Within LC-ωPBE-D3(BJ)/SMD//B3LYP-D4, Si–Si scission by OH⁻(aq) at Si(OH)-Si in a Si(111) cluster model (corner site, H-terminated Si10 cage) (3 additional explicit H₂O, etchant at 1 mol L⁻¹, associative reaction path) (remark: this method missed its lab check; the change with temperature is unreliable) is found to have a per-bond log10 TST rate (rate in s⁻¹) for 1 M etchant at T = 80 °C of 3.3.
Within HSE, the N_{O}-La_{Zr} complex in monoclinic ZrO₂ in P2₁/c, No. 14 (charge -1, spin 1/2, on the O site with 4 Zr at a mean 2.21 Å, about C1 symmetry, nucleus: O with 3 Zr at 2.05 to 2.13 Å, 2.83 Å from the atom with the most spin) (remark: this charge is never the stable one) is found to have a p contribution to the site's PAW-sphere spin magnetisation of 0.010 electrons.
Within PBEsol on HSE06 geometries, Cᵢ in Ge-I (at the measured lattice, charge +1, spin 1/2, about C2v symmetry, nucleus: Ge with 4 Ge at 2.43 to 2.45 Å, 7.04 Å from the atom with the most spin, mean of 4 alike) is found to have an integrated spin magnetization in the atom's Voronoi volume of 0.005 electrons.
Within RPBE on r²SCAN+rVV10 geometries, the TiN/o-HfO₂/TiN stack in short circuit ((001)-oriented Pca2_1 film, Ti-terminated (111) electrodes) (8 cation planes thick, rock-salt TiN strained to fit the film, abrupt single-domain model, polarization counted from cubic fluorite, with 1/2 O added and 1/2 H added for each outermost cation at its top interface) (remark: not checked against measurements) is found to have a change in mean electron barrier of both interfaces on polarization reversal (P_up − P_down) of -0.06 eV and an up-polarity energy with respect to down polarity of -0.29 J m-2.
a free-standing (-111) film of 6 cation layers cut from monoclinic (P21/c) Hf0.5Zr0.5O2 (Hf and Zr in alternate planes, bare, doped with 1 Ba for Hf and 1 O vacancy per 44 Å² cell, dopants in the outermost cation layer) was studied in r²SCAN+rVV10 (remark: not checked against measurements; the k-mesh can miss a band edge), where its ionisation potential of the dopant-side surface equals 4.99 eV, its ionization energy I of the face farther from the dopants equals 6.84 eV, its depth of the conduction band minimum below the vacuum level of the face near the dopants equals 1.06 eV, its electron affinity (EA) at the face farther from the dopants equals 2.90 eV and its computed band gap (counting any surface states) equals 3.94 eV.
aqueous-phase scission of the hafnium–oxygen bond in Hf(OH)F₂-OHf(OH)₃ (a molecular model for HfO₂) by H₃PO₄ (3 extra explicit H2O, [etchant] = 1 M, incoming ligand coordinates to the metal first) was studied in r²SCAN-D4/SMD//B3LYP-D4 (remark: this method missed its lab check; in ωB97M-V/SMD it lies below a neighboring minimum, so is no barrier from that side; includes the metal's uptake of water; the metal may hold too few waters; forms with a further bridge, which can be much lower, were left out), where its free energy of the hydrogen-transfer transition state TS2 with respect to the isolated reactants at 25 °C equals -132.8 kJ mol⁻¹.
the product complex of the gas-phase protolysis Rh(Me-amd)(CO)2 + PH3 → Rh(PH2)(CO)2 + HMe-amd (singlet; HMe-amd: N,N'-dimethylacetamidine, Me-amd: N,N'-dimethylacetamidinate) was studied in PBE0-D3(BJ)//ωB97X-D3(BJ) (remark: not checked against measurements), where its H − H(separated reactants) at 298 K equals -83.0 kJ mol⁻¹.
Within r²SCAN, an H atom (neighbours Ga at 1.66 Å (which has 3 O), In at 2.19 Å (5 O), In at 2.44 Å (5 O); nearest O at 2.66 and 2.84 Å) at an O vacancy holding two H (charge +2; as one H on metal and a hydroxyl; the missing O was bonded to 2 In and 2 Ga; nearest metals Ga at 1.9 Å, In at 2.2 Å, In at 2.3 Å, Ga at 3.3 Å and Ga at 3.5 Å) in amorphous In-Ga oxide (In:Ga = 2:1) (remark: such values missed their lab check, which had only other elements; a learned potential made the glass) is found to have a quadrupolar coupling C_Q(²H) of 0.055 MHz and an EFG tensor asymmetry of 0.48.
Within ωB97X-D3(BJ), the reactant complex of the gas-phase ligand exchange ScCp2Cl + Al(CH3)3 → Sc(CH3)CpCl + Al(CH3)2Cp (multiplicity = 1) is found to have an Al-C internuclear distance for the bond formed in going from reactants to products of 3.73 Å and a Mayer bond order of the new Al–C bond made by the reaction of 0.00.
layered hexagonal phase of GaN with a gadolinium cation fraction of 33.3%, constrained to stay flat (lattice-matched in plane to wurtzite (0001), biaxially strained by +2%, one SQS supercell (Ga₃₂Gd₁₆N₄₈)) was studied in r²SCAN+rVV10, where its cell volume divided by the number of cation sites equals 26.58 Å³, its c/a ratio equals 1.466 and its average biaxial film stress σ_f (compressive negative) equals -5.7 GPa.
Within RPBE//r²SCAN+rVV10, the reaction La(tfac)* + F* + Htfac(g) → La(tfac)2* + HF(g) (tfac = trifluoroacetylacetonate) at a top La atom (originally bonded to 9 F) on LaF₃(0001) surface (1.33 nm² surface cell) (remark: not checked against measurements; a state may be metastable) is found to have an energy of reaction for ligand uptake of 1.00 eV.
Within DD-r²SCAN, V_{Ti} in anatase (TiO₂) (spin state with total moment 1 μB for defect charge -1 and 0 μB for defect charge -2, metastable form of the defect at charge -2) (remark: one charge is never the lowest (negative U); such values missed their lab check) is found to have a Franck–Condon energy E_FC in final charge state -1, from the ground-state geometry of initial charge state -2 of 1.54 eV, a Huang–Rhys factor in charge state -1, starting from the geometry of charge state -2 of 28, an effective phonon energy ħΩ in charge state -1, along the -1/-2 configuration coordinate of 50 meV, a Franck–Condon energy E_FC in final charge state -2, from the ground-state geometry of initial charge state -1 of 1.51 eV, a Huang–Rhys factor in charge state -2, starting from the geometry of charge state -1 of 25 and an effective phonon energy ħΩ in charge state -2, along the -1/-2 configuration coordinate of 55 meV.
Within transition-state theory on PBEsol with r²SCAN+rVV10's prefactor, an isolated Cr adatom on Cl-terminated Si(100)-(2×1) (one Cl per dimer atom) (remark: the same calculation in r2SCAN+rVV10 missed its lab check on barriers; the adatom is metastable, as it's lower once it enters or rearranges the surface; only a scale, as the barrier is under 3 kT) is found to have a rate constant k_hop(250 °C) per path, easiest direction of 5.2e+10 s⁻¹ and a rate constant k_hop(400 °C) per path, easiest direction of 9.7e+10 s⁻¹.
Within HISS, an In dangling bond (backed by two P and one O) with added OH near the interface of Al2O3 on In-terminated InP(001) (distance into InP from interface 1: 0.4 Å (upper cation-terminated (001) face of InP, Al₂O₃ overlayer)) (remark: one site in one model; includes a wider rearrangement of the stack; the site was built around H, so may be tight; a lower structure may be missing; the passivant also bonds to other atoms; not checked against measurements) is found to have a passivation reaction energy (exothermic negative), exchanging atoms with O₂ and H₂ gas molecules, Fermi level at mid-gap of InP of -3.17 eV and a passivation reaction energy (negative if exothermic) from H₂O, releasing 1/2 H₂, Fermi level at mid-gap of InP of -0.41 eV.
Within HSE06 on r²SCAN+rVV10 geometries, wz-AlN containing substitutional C and O at anion-site fractions of 4.17% and 4.17%, respectively (zero stress, Al₄₈C₂N₄₄O₂ supercell, homogeneous polarization switching via the layered hexagonal phase) (remark: not checked against measurements) is found to have an activation barrier for ferroelectric switching of 204.5 meV per formula unit.
the transition state for diffusion of N into the Mo/Si-terminated tetragonal MoSi2(110) surface (adsorbed nitrogen at 9.3 atoms per nm² (5 per cell), only the most loosely bound atom going subsurface, between its most favorable sites on the surface and at most 2.15 Å below it) was studied in rev-vdW-DF2 (remark: the layer reconstructs the surface, and other reconstructions may be lower; a whole plane shifted sideways, so it may depend on the slab's size), where its h_N above the clean-surface top atomic plane equals -0.53 Å, its distance between N and the closest Si atom equals 1.76 Å, its distance between N and the closest Mo atom equals 2.07 Å, its distance between N and its nearest N neighbour in the adsorbed layer equals 2.54 Å and its Bader net atomic charge Q(N) equals -1.51 e.
Within r²SCAN, polar orthorhombic (Pca21) HfO₂ with Gd on 6.25% of the cation sites and compensating vacancies on 1.56% of the O sites (+2% biaxially strained (001) film, disorder represented by a single Hf₃₀Gd₂O₆₃ SQS, concerted polarization flip along the tetragonal pathway) (remark: not checked against measurements; the tetragonal structure is distorted) is found to have a reaction energy of polarization switching, E_final − E_initial, without dopant rearrangement of 20.8 meV per formula unit and a ½ΔP on switching, c-axis component of 39.2 μC cm⁻².
Within DD-PBE0 on HSE06 geometries, the B_{Si}-Al_{Si} complex in 3C-SiC (3C polytype, charge -1, spin 1/2, about Cs symmetry, nucleus: Al with 4 C at 1.96 to 2.12 Å, part of the defect, 2.12 Å from the atom with the most spin) is found to have an e²qQ/h of ²⁷Al of 12.2 MHz and an integrated spin magnetization in the atom's Voronoi volume of 0.060 electrons.
a ferroelectric Pca2_1 ZrO₂(111) film sandwiched between Ru(0001) electrodes under short-circuit conditions (6 cation planes thick, hcp Ru strained to fit the film, abrupt single-domain model, polarization counted from cubic fluorite, with 1 O removed for each outermost cation at its top interface, polarized away from the top interface, planes counted from the interface that the polarization points away from) was studied in r²SCAN+rVV10 (remark: not checked against measurements), where its average Bader charge of the cations in cation plane 1 equals 2.13 e, its average Bader charge of the cations in cation plane 2 equals 2.68 e, its average Bader charge of the cations in cation plane 3 equals 2.68 e, its average Bader charge of the cations in cation plane 4 equals 2.68 e, its average Bader charge of the cations in cation plane 5 equals 2.68 e and its average Bader charge of the cations in cation plane 6 equals 2.51 e.
The N_{O}-C_{N} complex in Si₂N₂O in Cmc2₁, No. 36 (most stable configuration of each charge state) was studied in DD-r²SCAN (remark: not checked against measurements), where its defect relaxation volume for q = 0 equals -0.1 Å³, its slope of the defect formation energy versus biaxial strain in the (001) plane (tensile positive) for charge state 0 equals 92 meV/% and its ∂E_form/∂ε for [100] uniaxial loading with free lateral relaxation, tensile strain positive, charge 0 equals 113 meV/%.
Decohesion at a (0001) layer of chromium atoms substituting for cobalt in Co in P6₃/mmc, No. 194 (Cr coverage 4.78 atoms nm⁻² or 1 per 4 primitive 1×1 cells of the plane, no net cell charge, cut through a 1.98 Å interlayer gap, Cr embedded in the bulk before separation) was studied in GGA-PBEsol, where its q_Bader(Cr) equals 0.66 e, its minimum Cr-Co distance equals 2.434 Å, its local magnetic moment on Cr equals 1.61 Bohr magnetons and its dilation normal to the plane of the sheet equals -0.01 Å.
CH₂NH₂* → CH₂NH* + H* on θ-CuAl₂(101) (Al/Cu-terminated) was studied in rev-vdW-DF2, where its d(N–H) at the transition state for the bond being cleaved equals 1.63 Å, its rigid-slab imaginary frequency at the first-order saddle point, given as a positive number equals 1053 cm^-1, its net QTAIM charge on the adsorbate in the transition state equals -1.51 e and its ZPE correction to the forward barrier equals -0.24 eV.
An O atom (neighbours Ga at 1.85 Å (which has 4 O), In at 2.06 Å (5 O), In at 2.14 Å (5 O); 2.33 Å from the defect) at an O vacancy (charge +2; the missing O was bonded to 2 In and 1 Ga; nearest metals In at 2.5 Å, Ga at 2.6 Å, In at 2.6 Å, In at 3.2 Å and In at 3.5 Å) in amorphous In-Ga-Zn oxide (In:Ga:Zn = 4:1:1) was studied in LAK with a full core hole on r²SCAN geometries (remark: such values missed their lab check; a learned potential made the glass), where its O K-edge NEXAFS onset shift referenced to the same atom without the defect equals 0.10 eV and its O K-edge XANES centroid shift (same atom, with defect minus without) equals -0.33 eV.
initially bare rutile-phase SnO₂(110) with O replaced by Br (2 Br per O) at an areal density of 0.8 O nm⁻² (1.29 nm² surface cell) was studied in rev-vdW-DF2//r²SCAN+rVV10 (remark: sensitive to the slab's thickness), where its vacuum potential energy step change from the unmodified surface, relative to the deep-slab potential equals 0.04 eV.